Simulation summary

crystal & symmetry & method & net magnetic moment μ [Bohr magnetons per atom] & experiment \\
\hline
NiAs-type manganese monoantimonide & P6₃/mmc & r²SCAN & 1.9 & saturation moment per atom 1.76 μB (NiAs type) \\
delafossite copper tantalum nitride & R3̄m & r²SCAN & 0.0 & - \\
monoclinic Cu₃SbTe₄ & C2/m & r²SCAN+rVV10 & 0.0 & - \\
hexagonal Rb₂S₂ (dirubidium disulfide) & P6̄2m & r²SCAN+rVV10 & 0.0 & - \\